Simulation summary

We ran HSE06+D3(BJ) on monoclinic C$_{20}$H$_{14}$N$_2$S$_6$ (P2$_1$/c) (at 3 GPa) and found that its computed minimum direct band gap is 1.315 eV.

When orthorhombic CHN (Imm2) is calculated with HSE03, the computed minimum direct band gap is 8.282 eV and the directional harmonic mean hole mass ⟨1/m$_h$*⟩⁻¹ is 2.903 m_e.

We ran DFT (LDA) on tetragonal ordered Cs$_{1.5}$Rb$_{0.5}$Se (P$\bar{4}$m2) and found that its computed minimum direct band gap is 1.767 eV.

We ran HSE06+D3(BJ) on cubic CS$_2$ (Pa$\bar{3}$) and found that its computed minimum direct band gap is 4.223 eV.